Calculated properties

| compound | space group | functional | result |
|---|---|---|---|
| Y-Ir-Au compound Y6Ir5Au | Immm, no. 71 | DFT-r2SCAN | wavelength at the reflectance minimum 420 nm; reflectance at the dip 34 % |
| Ta-Be compound Ta2Be17 | R-3m, no. 166 | DFT-r2SCAN | plasma frequency 4.38 eV; v_F,rms 5.92 ×10⁵ m/s; ρλ 15.9 ×10⁻¹⁶ Ω m²; plasma frequency along the direction where it is lowest 4.27 eV; max. plasma freq. 4.61 eV; product of resistivity and electron mean free path along the most favourable axis 14.5 ×10⁻¹⁶ Ω m² |